Formula, Symmetry, Theory, Average volume per atom [Å^3/atom]
monoclinic W4Mo3, "C2/m, No. 12", r2SCAN, 15.8
triclinic Li2NpMo2O10, "P-1, No. 2", r2SCAN, 15.0
tetragonal La2MgSn9, "P4/mmm, No. 123", r2SCAN, 26.9
monoclinic Ti3CuIn, "C2/m, No. 12", r2SCAN, 17.0
orthorhombic K2CdSi, "Cmcm, No. 63", r2SCAN, 33.2
tetragonal Ba2Mg3GaSn4, "P-4m2, No. 115", r2SCAN, 28.8
cubic La12GeSi6, "Im-3, No. 204", r2SCAN, 30.0
ScRuRhGa, F-43m, r2SCAN, 14.8
monoclinic BaVF7, "P21/m, No. 11", r2SCAN, 13.6
rhombohedral thallium cadmium fluoride, "R3c, No. 161", r2SCAN, 16.9
tetragonal Cu2NbAl, "P4/mmm, No. 123", r2SCAN, 13.8
orthorhombic Ca5Pd, "Pmma, No. 51", r2SCAN, 35.5